Computed values

With r2SCAN meta-GGA, we obtain for a Zr2CrN3(001) slab (Immm) (film thickness 9.3 Å) a surface energy of 2.69 J/m².